When the etch step (*O)SiF3 + HF(g) → *OH + SiF4(g) (HF breaking the last Si-O back bond, with a neighbouring group of the surface as the proton's relay; once the site has reacted with 2 HF) on a-SiO2 (1.4 free OH nm⁻²) (Si center with bond distances of 1.56, 1.57 and 1.58 Å to F and 1.59 Å to O before reaction, 1.59 Å bond cleaved, 1.45 nm² simulation cell) is calculated with r²SCAN+rVV10 (remark: one patch of a glass that a learned potential made; one site of one small amorphous model; the surface is metastable, as it has a lower form), the vacuum-aligned HOMO level of the starting slab is -8.31 eV, the LUMO level of the slab before the etch step (E_vac = 0) is -2.38 eV, the top of the slab's occupied states relative to vacuum at the end of the step, with any evolved gas removed is -7.64 eV and the E_LUMO − E_vac of the slab (after the step, any gaseous product desorbed) is -1.72 eV.

We ran r²SCAN+rVV10 on H-terminated Si(111) (one H per top Si atom) with 7.8 H per nm² replaced by Br (1.15 nm² surface cell) (remark: this method missed its lab check on level shifts) and found that its slab VBM vs. vacuum is -5.58 eV and its vacuum-aligned CBM energy of the slab is -4.42 eV.